Calculated properties

| Compound | Symmetry | Method | Mass-specific isochoric heat capacity at 298 K [J/(g K)] |
|---|---|---|---|
| K3I2Br | P-3m1 | r²SCAN+rVV10 | 0.326 |
| Mg₄Se₃S | Pm-3m | r2SCAN meta-GGA | 0.509 |